Q: What does DFT-r2SCAN give for InGaNBi (space group Pmn21)?
A: The mean density of states in a window of roughly ±0.2 eV centred on EF is 0.192 states/eV per atom.

Q: What does DFT-PBEsol give for Ge3O8W (space group Immm)?
A: The computed band-gap energy is 0.00 eV.

Task: estimate the DFT (LDA) result for Ta4V2C3 (space group P3m1).
Answer: average volume per atom 12.4 Å³/atom

Q: What does DFT-PBEsol give for Ag2Ni2SbSn (space group P4mm) (remark: without LO-TO splitting)?
A: The highest-frequency Γ mode without LO–TO splitting is 206 cm-1.

Q: What does PET-OMat-S (machine-learned potential) give for As4Ga3In4P3 (space group R3m)?
A: The C44 is 27.62 GPa, the ν (Hill average) is 0.269, the HV (empirical estimate) is 4.633 GPa, the polycrystalline longitudinal sound velocity is 4.460 km/s, the transverse sound velocity vt of the polycrystalline aggregate is 2.508 km/s and the Debye temperature from elastic constants is 281.2 K.

Task: estimate the DD-r2SCANH result for osmium(VIII) oxide (space group I-42m) (under 4 GPa).
Answer: computed band-gap energy 5.64 eV

Task: estimate the SOGGA result for GaHfLiPd (space group F-43m).
Answer: C44 107.9 GPa, ν (Hill average) 0.278, polycrystalline longitudinal sound velocity 4.768 km/s, transverse sound velocity vt of the polycrystalline aggregate 2.644 km/s and Debye temperature from elastic constants 356.1 K

Q: What does HISS give for Au3NbS3Te (space group R3m)?
A: The hole effective mass mh* harmonically averaged over directions is 0.449 m0, the polycrystalline shear modulus in the Voigt-Reuss-Hill approximation is 19.42 GPa, the Hill Young's modulus EH is 48.92 GPa, the C11 is 63.14 GPa, the C12 is 20.69 GPa and the C13 is 23.72 GPa.

Task: estimate the MACE-MPA-0 (machine-learned potential) result for GaInSe3 (space group P6_3/mmc).
Answer: average volume per atom 25.6 Å³/atom

Q: What does DFT-r2SCAN give for lithium metatitanate (space group Imm2)?
A: The unit-cell parameter a is 2.912 Å, the length of lattice vector b is 8.871 Å, the c is 3.986 Å, the calculated density is 3.539 g/cm^3 and the mean NN distance is 1.939 Å.
When Li2TiO3 (β, C2/c) is measured, the density is 3.412 g/cm³ (ceramic, biphasic sample, nominal 50 mol% Li2TiO3 in Li4SiO4, XRD Rietveld refinement).

Task: estimate the PET-MAD-S 1.6 (machine-learned potential) result for Ba3Ga2O6 (space group I4/mmm).
Answer: bulk modulus K 104 GPa

Q: What does DFT-PBEsol give for AlAs3BGa (space group C222_1)?
A: The polycrystalline longitudinal sound velocity is 5.801 km/s, the transverse sound velocity vt of the polycrystalline aggregate is 3.417 km/s and the Debye temperature from elastic constants is 421.0 K.

Q: What does DFT-r2SCAN give for Cd5Cu (space group P4/mmm) (remark: without LO-TO splitting)?
A: The highest-frequency Γ mode without LO–TO splitting is 150 cm-1.

Q: What does DFT-PBEsol give for O3ScY (space group R-3)?
A: The average volume per atom is 12.9 Å³/atom.

Q: What does SevenNet-l3i5+D3(BJ) (machine-learned potential) give for BiFTe (space group P3m1)?
A: The average volume per atom is 24.6 Å³/atom.

Task: estimate the DFT-PBEsol result for AuNi3 (space group Pm-3m).
Answer: minimum optical phonon frequency ω_min at the Γ point (imaginary modes negative) 142.1 cm-1